Simulation summary

formula & symmetry & case & theory & remark & E_vac − E_F [eV] \\
\hline
SnSTe & #156 & two-dimensional (2D) nanosheet, 3L & r2SCAN+D3(BJ) & doubtful & 4.88 \\